r2SCAN run on Zr4SiN2 (Cmcm), interstitial Cl finished: volume that one added Cl atom takes up = 18.3 Å³, change of the cell's net moment with one Cl atom added = 0.00 μB
r2SCAN run on MgHg3S4 (magnesium mercury sulfide) (P-43m) finished: formation energy = -0.56 eV/atom
r2SCAN run on ThOs4B4 (P42/n) finished: bulk modulus = 288 GPa
r2SCAN+rVV10 run on HgZnSn2Sb4 (I-4), (211) surface finished: surface energy = 0.57 J/m2
r2SCAN run on Sr24Hf5VO36 (strontium hafnium vanadium oxide) (P-1), (011) facet finished: surface energy = 1.06 J/m2
PBEsol run on CePt2Be2N (cerium platinum beryllium nitride) (I4/mmm), (116) facet finished: surface energy = 1.75 J/m2
r2SCAN run on (010)-oriented Au1 Ge1 Te1 surface (Pmn21) finished: adsorption energy of whole H2O in r2SCAN = -0.12 eV
r2SCAN run on SrAl2As2 (strontium aluminum arsenide) (P63/mmc) finished: formation energy = -0.82 eV/atom
r2SCAN run on Mn6Co6Ga3Ge (R-3m) finished: density = 8.25 g/cm³, energy above competing phases = 44 meV/atom, cohesive energy = 3.98 eV/atom, states at Fermi level = 0.51 per eV per atom
r2SCAN run on Nb8 O48 Sb7 Ti8 Tl1 (P1) finished: shear modulus = 52 GPa, Young's modulus = 134 GPa
r2SCAN run on Ga2 O7 Si2 (C2/m) finished: density = 4.47 g/cm³, energy above competing phases = 60 meV/atom, cohesive energy = 5.71 eV/atom
r2SCAN run on Ba3Ga4O9 (barium gallium oxide) (R-3m) finished: density = 6.81 g/cm³, energy above competing phases = 177 meV/atom, cohesive energy = 5.04 eV/atom
r2SCAN run on intermetallic Ir6ZnGa5 (Immm) finished: volume = 13.7 Å³/atom
r2SCAN run on intermetallic ZrTiMo (P4/nmm), face: (1 1 0) finished: surface energy of the lowest termination of (110) = 1.69 J/m²
r2SCAN run on intermetallic Rh7Sn3 (C2/m) finished: magnetic moment = 0.00 μB/atom
r2SCAN run on (10-12)-oriented intermetallic Li2Sc3Pt3 surface (P63/mcm) finished: surface energy = 1.20 J/m2
r2SCAN, harmonic run on As1 Be1 P1 Si1 (Cc) finished: lowest optical phonon at Γ (negative if imaginary) by r2SCAN = 147 cm⁻¹, highest phonon at Γ without the LO shift by r2SCAN = 582 cm⁻¹, lowest phonon among the waves that double the cell (negative if imaginary) by r2SCAN = 106 cm⁻¹, most imaginary phonon (negative, or 0 if there is none) by r2SCAN = 0 cm⁻¹, top of the phonon spectrum by r2SCAN = 596 cm⁻¹, mean phonon frequency by r2SCAN = 342 cm⁻¹
PBEsol run on Mg2HgCdS4 (magnesium mercury cadmium sulfide) (I-42m) finished: magnetic moment = 0.00 μB/atom
the study of a defect in HSE06 (with r2SCAN's lattice and size correction) run on rock-salt SrO (Fm-3m), In on Sr's site finished: defect's donor level by HSE06, below the conduction-band bottom = 1.42 eV, defect's acceptor level by HSE06, above the valence-band top = 3.38 eV, defect's deepest level by HSE06, from the nearer band edge = 1.42 eV
r2SCAN+rVV10 run on Na2Re3Se6 (sodium rhenium selenide) (C2/c) finished: shear modulus = 21 GPa, Young's modulus = 54 GPa
r2SCAN+U+rVV10 run on MnVOF5·4H2O (P21) finished: density = 2.64 g/cm³, energy above competing phases = 7 meV/atom
r2SCAN run on intermetallic SrAl5 (P6/mmm) finished: volume = 20.6 Å³/atom
r2SCAN+rVV10 run on MgZn2As2 (magnesium zinc arsenide) (P-3m1) finished: density = 5.39 g/cm³, energy above competing phases = -29 meV/atom, cohesive energy = 2.69 eV/atom
r2SCAN+D4 run on MoNCl3 (molybdenum nitride trichloride) (P-1) finished: barrier to sliding = 3.47 meV/Å², barrier to sliding, at the harder gap if there are two = 3.47 meV/Å²
r2SCAN run on ZrRu3O8 (zirconium ruthenium oxide) (Immm) finished: formation energy = -1.74 eV/atom
r2SCAN+rVV10 run on Ac3Au11 (Immm) finished: density = 14.98 g/cm³, energy above competing phases = 9 meV/atom, cohesive energy = 4.48 eV/atom, states at Fermi level = 0.39 per eV per atom
HSE06 run on La2ZnSnO6 (P21/c) finished: formation energy = -2.61 eV/atom
r2SCAN run on Sc2AgSi2 (scandium silver silicide) (P4/mbm), (211) facet finished: surface energy = 1.38 J/m2
r2SCAN run on Ni3N (P6322) finished: shear modulus = 79 GPa, Young's modulus = 213 GPa
r2SCAN+rVV10 run on Te5O4F22 (I41/a) finished: shear modulus = 7 GPa, Young's modulus = 18 GPa
r2SCAN run on intermetallic Fe15Ir (Pm-3m), O interstitial (O_i) (remark: with a doubt in its output) finished: binding energy of one added O atom = 1.44 eV
GIPAW in r2SCAN-L, on the structure from r2SCAN run on Mg3InGaO6 (magnesium indium gallium oxide) (R3m), element: Ga finished: mean shift of ⁷¹Ga = 158 ppm, largest span of ⁷¹Ga's shielding = 55 ppm